First-principles data

compound & symmetry & functional & remark & ΔE$_{mix}$ vs. Pm$\bar{3}$m Y$_3$AlO and Pm$\bar{3}$m Y$_3$AlS [meV per atom] \\
\hline
Y$_9$Al$_3$S$_2$O & P$\bar{3}$m1 & r2SCAN & doubtful: the cell and its end members may not have kept one structure & 8.933 \\